Computed values

r²SCAN with spin–orbit coupling predicts that conduction electrons in trigonal In₂Bi₂Se₅ (space group P3̄m1) (remark: The undoped crystal's own electrons and holes change the coefficient by 10 μV/K or more up to 10²¹ per cm³ at 300 K, up to 10²¹ at 600 K and up to 10²¹ at 900 K, and the second set's often at heavier doping and lower temperature too. Those values, of which some even have their sign reversed, hang on the overlap, and on giving electrons and holes the same relaxation time. r2SCAN can close a real gap. HSE06 gives these bands no gap) has a S at carrier concentration 1e+18 cm⁻³ and T = 300 K of 6 μV K⁻¹, a S at carrier concentration 1e+19 cm⁻³ and T = 300 K of 6 μV K⁻¹, a S at carrier concentration 1e+20 cm⁻³ and T = 300 K of 1 μV K⁻¹ and a S at carrier concentration 1e+21 cm⁻³ and T = 300 K of -28 μV K⁻¹. HSE06 with spin–orbit coupling predicts that conduction electrons in monoclinic AlGa₂InS₆ (space group C2/c) has a S at carrier concentration 1e+18 cm⁻³ and T = 300 K of -302 μV K⁻¹, a S at carrier concentration 1e+19 cm⁻³ and T = 300 K of -145 μV K⁻¹, a S at carrier concentration 1e+20 cm⁻³ and T = 300 K of -70 μV K⁻¹ and a S at carrier concentration 1e+21 cm⁻³ and T = 300 K of -31 μV K⁻¹. HSE06 with spin–orbit coupling gives holes in Zr3Pd4Bi2Sb2 (space group I-42m) a S at carrier concentration 1e+18 cm⁻³ and T = 300 K of 528 μV K⁻¹, a S at carrier concentration 1e+19 cm⁻³ and T = 300 K of 330 μV K⁻¹, a S at carrier concentration 1e+20 cm⁻³ and T = 300 K of 137 μV K⁻¹ and a S at carrier concentration 1e+21 cm⁻³ and T = 300 K of 46 μV K⁻¹. r²SCAN with spin–orbit coupling gives hole carriers in monoclinic VTaO₅ (space group P2₁/c) a S at carrier concentration 1e+18 cm⁻³ and T = 300 K of 698 μV K⁻¹, a S at carrier concentration 1e+19 cm⁻³ and T = 300 K of 499 μV K⁻¹, a S at carrier concentration 1e+20 cm⁻³ and T = 300 K of 302 μV K⁻¹ and a S at carrier concentration 1e+21 cm⁻³ and T = 300 K of 115 μV K⁻¹. r²SCAN with spin–orbit coupling gives hole carriers in monoclinic InZn₂AsO₆ (space group C2/c) a S at carrier concentration 1e+18 cm⁻³ and T = 300 K of 714 μV K⁻¹, a S at carrier concentration 1e+19 cm⁻³ and T = 300 K of 518 μV K⁻¹, a S at carrier concentration 1e+20 cm⁻³ and T = 300 K of 331 μV K⁻¹ and a S at carrier concentration 1e+21 cm⁻³ and T = 300 K of 183 μV K⁻¹. r²SCAN with spin–orbit coupling gives conduction electrons in tetragonal SnPtO₄ (space group I4₁md) (remark: The undoped crystal's own electrons and holes change the coefficient by 10 μV/K or more up to 10¹⁸ per cm³ at 900 K, and the second set's often at heavier doping and lower temperature too. Those values hang on the gap, and on giving electrons and holes the same relaxation time. r2SCAN usually makes a gap too narrow. HSE06 gives these bands a gap of 2.63 eV) a S at carrier concentration 1e+18 cm⁻³ and T = 300 K of -483 μV K⁻¹, a S at carrier concentration 1e+19 cm⁻³ and T = 300 K of -288 μV K⁻¹, a S at carrier concentration 1e+20 cm⁻³ and T = 300 K of -122 μV K⁻¹ and a S at carrier concentration 1e+21 cm⁻³ and T = 300 K of -68 μV K⁻¹. r²SCAN with spin–orbit coupling gives conduction electrons in triclinic Na₂B₂O₄(OH)₄·6H₂O (space group P1̄) a S at carrier concentration 1e+18 cm⁻³ and T = 300 K of -609 μV K⁻¹, a S at carrier concentration 1e+19 cm⁻³ and T = 300 K of -412 μV K⁻¹, a S at carrier concentration 1e+20 cm⁻³ and T = 300 K of -221 μV K⁻¹ and a S at carrier concentration 1e+21 cm⁻³ and T = 300 K of -69 μV K⁻¹. r²SCAN with spin–orbit coupling predicts that holes in CdZnS2 (space group P-4m2) has a S at carrier concentration 1e+18 cm⁻³ and T = 300 K of 543 μV K⁻¹, a S at carrier concentration 1e+19 cm⁻³ and T = 300 K of 348 μV K⁻¹, a S at carrier concentration 1e+20 cm⁻³ and T = 300 K of 170 μV K⁻¹ and a S at carrier concentration 1e+21 cm⁻³ and T = 300 K of 68 μV K⁻¹. r²SCAN with spin–orbit coupling gives holes in ThAu2Si2 (space group I4/mmm) (remark: The undoped crystal's own electrons and holes change the coefficient by 10 μV/K or more up to 10²¹ per cm³ at 300 K, up to 10²¹ at 600 K and up to 10²¹ at 900 K, and the second set's often at heavier doping and lower temperature too. Those values, of which some even have their sign reversed, hang on the overlap, and on giving electrons and holes the same relaxation time. r2SCAN can close a real gap) a S at carrier concentration 1e+18 cm⁻³ and T = 300 K of 4 μV K⁻¹, a S at carrier concentration 1e+19 cm⁻³ and T = 300 K of 4 μV K⁻¹, a S at carrier concentration 1e+20 cm⁻³ and T = 300 K of 3 μV K⁻¹ and a S at carrier concentration 1e+21 cm⁻³ and T = 300 K of -1 μV K⁻¹. r²SCAN with spin–orbit coupling predicts that conduction electrons in NASICON-type CaTi₄P₆O₂₄ (remark: The electrons are so heavy that they may hop rather than move in bands, which the calculation assumes) has a S at carrier concentration 1e+18 cm⁻³ and T = 300 K of -803 μV K⁻¹, a S at carrier concentration 1e+19 cm⁻³ and T = 300 K of -604 μV K⁻¹, a S at carrier concentration 1e+20 cm⁻³ and T = 300 K of -406 μV K⁻¹ and a S at carrier concentration 1e+21 cm⁻³ and T = 300 K of -203 μV K⁻¹. HSE06 with spin–orbit coupling predicts that conduction electrons in orthorhombic BiSrO₂Cl (space group Cmcm) has a S at carrier concentration 1e+18 cm⁻³ and T = 300 K of -596 μV K⁻¹, a S at carrier concentration 1e+19 cm⁻³ and T = 300 K of -400 μV K⁻¹, a S at carrier concentration 1e+20 cm⁻³ and T = 300 K of -216 μV K⁻¹ and a S at carrier concentration 1e+21 cm⁻³ and T = 300 K of -69 μV K⁻¹. r²SCAN with spin–orbit coupling gives electrons in Na2S (space group Pnma) a S at carrier concentration 1e+18 cm⁻³ and T = 300 K of -333 μV K⁻¹, a S at carrier concentration 1e+19 cm⁻³ and T = 300 K of -151 μV K⁻¹ and a S at carrier concentration 1e+20 cm⁻³ and T = 300 K of -42 μV K⁻¹. r²SCAN with spin–orbit coupling gives holes in InP4N7 (space group Pmn21) a S at carrier concentration 1e+18 cm⁻³ and T = 300 K of 657 μV K⁻¹, a S at carrier concentration 1e+19 cm⁻³ and T = 300 K of 458 μV K⁻¹, a S at carrier concentration 1e+20 cm⁻³ and T = 300 K of 263 μV K⁻¹ and a S at carrier concentration 1e+21 cm⁻³ and T = 300 K of 95 μV K⁻¹. HSE06 with spin–orbit coupling predicts that hole carriers in tetragonal Ga₃Ru (space group P4₂/mnm) has a S at carrier concentration 1e+18 cm⁻³ and T = 300 K of 476 μV K⁻¹, a S at carrier concentration 1e+19 cm⁻³ and T = 300 K of 282 μV K⁻¹, a S at carrier concentration 1e+20 cm⁻³ and T = 300 K of 116 μV K⁻¹ and a S at carrier concentration 1e+21 cm⁻³ and T = 300 K of 38 μV K⁻¹. r²SCAN with spin–orbit coupling predicts that conduction electrons in BaNiO3-type TiBaSe₃ (remark: The undoped crystal's own electrons and holes change the coefficient by 10 μV/K or more up to 10²⁰ per cm³ at 300 K, up to 10²¹ at 600 K and up to 10²¹ at 900 K, and the second set's often at heavier doping and lower temperature too. Those values, of which some even have their sign reversed, hang on the overlap, and on giving electrons and holes the same relaxation time. r2SCAN can close a real gap. HSE06 gives these bands no gap) has a S at carrier concentration 1e+18 cm⁻³ and T = 300 K of -28 μV K⁻¹, a S at carrier concentration 1e+19 cm⁻³ and T = 300 K of -28 μV K⁻¹, a S at carrier concentration 1e+20 cm⁻³ and T = 300 K of -29 μV K⁻¹ and a S at carrier concentration 1e+21 cm⁻³ and T = 300 K of -15 μV K⁻¹. r²SCAN with spin–orbit coupling gives conduction electrons in cubic GaLaF₆ (space group Fm3̄m) (remark: The electrons are so heavy that they may hop rather than move in bands, which the calculation assumes) a S at carrier concentration 1e+18 cm⁻³ and T = 300 K of -810 μV K⁻¹, a S at carrier concentration 1e+19 cm⁻³ and T = 300 K of -612 μV K⁻¹, a S at carrier concentration 1e+20 cm⁻³ and T = 300 K of -413 μV K⁻¹ and a S at carrier concentration 1e+21 cm⁻³ and T = 300 K of -210 μV K⁻¹. r²SCAN with spin–orbit coupling gives electrons in Ba3CaSn2O6 (space group P-3m1) a S at carrier concentration 1e+18 cm⁻³ and T = 300 K of -505 μV K⁻¹, a S at carrier concentration 1e+19 cm⁻³ and T = 300 K of -310 μV K⁻¹, a S at carrier concentration 1e+20 cm⁻³ and T = 300 K of -144 μV K⁻¹ and a S at carrier concentration 1e+21 cm⁻³ and T = 300 K of -67 μV K⁻¹. r²SCAN with spin–orbit coupling predicts that hole carriers in elpasolite YNaCs₂Cl₆ has a S at carrier concentration 1e+18 cm⁻³ and T = 300 K of 736 μV K⁻¹, a S at carrier concentration 1e+19 cm⁻³ and T = 300 K of 538 μV K⁻¹, a S at carrier concentration 1e+20 cm⁻³ and T = 300 K of 341 μV K⁻¹ and a S at carrier concentration 1e+21 cm⁻³ and T = 300 K of 149 μV K⁻¹. r²SCAN with spin–orbit coupling predicts that conduction electrons in monoclinic Ca₂P₂S₆ (space group P2₁/c) has a S at carrier concentration 1e+18 cm⁻³ and T = 300 K of -616 μV K⁻¹, a S at carrier concentration 1e+19 cm⁻³ and T = 300 K of -419 μV K⁻¹, a S at carrier concentration 1e+20 cm⁻³ and T = 300 K of -234 μV K⁻¹ and a S at carrier concentration 1e+21 cm⁻³ and T = 300 K of -101 μV K⁻¹. r²SCAN with spin–orbit coupling predicts that conduction electrons in rhombohedral KCdN₃O₆ (space group R3) (remark: The electrons are so heavy that they may hop rather than move in bands, which the calculation assumes) has a S at carrier concentration 1e+18 cm⁻³ and T = 300 K of -826 μV K⁻¹, a S at carrier concentration 1e+19 cm⁻³ and T = 300 K of -627 μV K⁻¹, a S at carrier concentration 1e+20 cm⁻³ and T = 300 K of -428 μV K⁻¹ and a S at carrier concentration 1e+21 cm⁻³ and T = 300 K of -227 μV K⁻¹. HSE06 with spin–orbit coupling predicts that hole carriers in tetragonal Bi₂Ca₄Te (space group I4̄2d) has a S at carrier concentration 1e+18 cm⁻³ and T = 300 K of 317 μV K⁻¹, a S at carrier concentration 1e+19 cm⁻³ and T = 300 K of 154 μV K⁻¹ and a S at carrier concentration 1e+20 cm⁻³ and T = 300 K of 65 μV K⁻¹. HSE06 with spin–orbit coupling gives conduction electrons in tetragonal GaCu₂BS₄ (space group I4̄) a S at carrier concentration 1e+18 cm⁻³ and T = 300 K of -427 μV K⁻¹, a S at carrier concentration 1e+19 cm⁻³ and T = 300 K of -237 μV K⁻¹, a S at carrier concentration 1e+20 cm⁻³ and T = 300 K of -121 μV K⁻¹ and a S at carrier concentration 1e+21 cm⁻³ and T = 300 K of -53 μV K⁻¹. HSE06 with spin–orbit coupling gives hole carriers in tetragonal SnMgAg₂Te₄ (space group I4̄) a S at carrier concentration 1e+18 cm⁻³ and T = 300 K of 441 μV K⁻¹, a S at carrier concentration 1e+19 cm⁻³ and T = 300 K of 256 μV K⁻¹, a S at carrier concentration 1e+20 cm⁻³ and T = 300 K of 108 μV K⁻¹ and a S at carrier concentration 1e+21 cm⁻³ and T = 300 K of 34 μV K⁻¹. HSE06 with spin–orbit coupling gives holes in Cu2GaAlS4 (space group I-4) a S at carrier concentration 1e+18 cm⁻³ and T = 300 K of 534 μV K⁻¹, a S at carrier concentration 1e+19 cm⁻³ and T = 300 K of 342 μV K⁻¹, a S at carrier concentration 1e+20 cm⁻³ and T = 300 K of 183 μV K⁻¹ and a S at carrier concentration 1e+21 cm⁻³ and T = 300 K of 84 μV K⁻¹. HSE06 with spin–orbit coupling predicts that holes in Ga3VO7 (space group R3m) has a S at carrier concentration 1e+18 cm⁻³ and T = 300 K of 686 μV K⁻¹, a S at carrier concentration 1e+19 cm⁻³ and T = 300 K of 488 μV K⁻¹, a S at carrier concentration 1e+20 cm⁻³ and T = 300 K of 292 μV K⁻¹ and a S at carrier concentration 1e+21 cm⁻³ and T = 300 K of 116 μV K⁻¹. r²SCAN with spin–orbit coupling predicts that hole carriers in cubic YbPo (space group Fm3̄m) (remark: The undoped crystal's own electrons and holes change the coefficient by 10 μV/K or more up to 10²¹ per cm³ at 300 K, up to 10²¹ at 600 K and up to 10²¹ at 900 K, and the second set's often at heavier doping and lower temperature too. Those values, of which some even have their sign reversed, hang on the overlap, and on giving electrons and holes the same relaxation time. r2SCAN can close a real gap. HSE06 gives these bands a gap of 0.45 eV; The holes are so heavy that they may hop rather than move in bands, which the calculation assumes) has a S at carrier concentration 1e+18 cm⁻³ and T = 300 K of -72 μV K⁻¹, a S at carrier concentration 1e+19 cm⁻³ and T = 300 K of -73 μV K⁻¹, a S at carrier concentration 1e+20 cm⁻³ and T = 300 K of -74 μV K⁻¹ and a S at carrier concentration 1e+21 cm⁻³ and T = 300 K of -79 μV K⁻¹. HSE06 with spin–orbit coupling gives conduction electrons in tetragonal Ru₅Ta₃B₂ (space group P4/mbm) a S at carrier concentration 1e+18 cm⁻³ and T = 300 K of -6 μV K⁻¹, a S at carrier concentration 1e+19 cm⁻³ and T = 300 K of -6 μV K⁻¹, a S at carrier concentration 1e+20 cm⁻³ and T = 300 K of -5 μV K⁻¹ and a S at carrier concentration 1e+21 cm⁻³ and T = 300 K of -1 μV K⁻¹. HSE06 with spin–orbit coupling predicts that conduction electrons in orthorhombic HfP₂S₆ (space group Fdd2) has a S at carrier concentration 1e+18 cm⁻³ and T = 300 K of -624 μV K⁻¹, a S at carrier concentration 1e+19 cm⁻³ and T = 300 K of -426 μV K⁻¹, a S at carrier concentration 1e+20 cm⁻³ and T = 300 K of -235 μV K⁻¹ and a S at carrier concentration 1e+21 cm⁻³ and T = 300 K of -78 μV K⁻¹. r²SCAN with spin–orbit coupling predicts that conduction electrons in rhombohedral ScAlB₂O₆ (space group R3̄) has a S at carrier concentration 1e+18 cm⁻³ and T = 300 K of -757 μV K⁻¹, a S at carrier concentration 1e+19 cm⁻³ and T = 300 K of -559 μV K⁻¹, a S at carrier concentration 1e+20 cm⁻³ and T = 300 K of -362 μV K⁻¹ and a S at carrier concentration 1e+21 cm⁻³ and T = 300 K of -177 μV K⁻¹. r²SCAN with spin–orbit coupling predicts that hole carriers in monoclinic LaSbO₄ (space group P2₁/c) has a S at carrier concentration 1e+18 cm⁻³ and T = 300 K of 617 μV K⁻¹, a S at carrier concentration 1e+19 cm⁻³ and T = 300 K of 421 μV K⁻¹, a S at carrier concentration 1e+20 cm⁻³ and T = 300 K of 241 μV K⁻¹ and a S at carrier concentration 1e+21 cm⁻³ and T = 300 K of 123 μV K⁻¹. r²SCAN with spin–orbit coupling predicts that hole carriers in orthorhombic BaSi₆N₈ (space group Imm2) has a S at carrier concentration 1e+18 cm⁻³ and T = 300 K of 668 μV K⁻¹, a S at carrier concentration 1e+19 cm⁻³ and T = 300 K of 470 μV K⁻¹, a S at carrier concentration 1e+20 cm⁻³ and T = 300 K of 276 μV K⁻¹ and a S at carrier concentration 1e+21 cm⁻³ and T = 300 K of 117 μV K⁻¹. HSE06 with spin–orbit coupling predicts that conduction electrons in orthorhombic HfInAgS₄ (space group Imma) has a S at carrier concentration 1e+18 cm⁻³ and T = 300 K of -366 μV K⁻¹, a S at carrier concentration 1e+19 cm⁻³ and T = 300 K of -180 μV K⁻¹ and a S at carrier concentration 1e+20 cm⁻³ and T = 300 K of -56 μV K⁻¹.